Computed values

formula, symmetry, system, theory, remark, maximum zone-center phonon frequency (no LO-TO splitting) [1/cm]
ordered Cs₁.₅K₀.₅LiP, Pm, -, r2SCAN meta-GGA, without LO-TO splitting, 512
VW₂CN₂, C2, -, HSE06 hybrid DFT, without LO-TO splitting, 750
CsRbCaBrI3, Imm2, -, DFT-LDA, without LO-TO splitting, 248
Ta₂VSi₂C₅, P3m1, -, DFT (PBEsol), without LO-TO splitting, 788
AgLa₂C₃O₉F, P6̄m2, -, DFT (PBEsol), without LO-TO splitting, 1452
MgHfN₂, I4₁/amd, -, DFT (PBEsol), without LO-TO splitting, 566
ordered RbGaSi₀.₅Ge₀.₅, P6̄m2, ε_biax = +2% in the (0001) plane, MACE-MPA-0 (machine-learned potential), without LO-TO splitting, 259
NiGe, P4/nmm, ε_biax = -4.5% in the (110) plane, r2SCAN meta-GGA, without LO-TO splitting, 367
HfMoSi₂C₄, P3m1, ε_biax = +2% in the (0001) plane, r2SCAN meta-GGA, without LO-TO splitting, 882
Zr3PdPt2Zn3In3, Imm2, at 20 GPa, DFT (PBEsol), without LO-TO splitting, 252
MgAgAl4, C2/m, "+2.4% biaxial strain in the (001) plane, other dimensions held", DFT (PBEsol), without LO-TO splitting, 288
Mn₃ZnS₂Te₂, R3m, -, PET-OMat-S (machine-learned potential), not the ground state; without LO-TO splitting, 292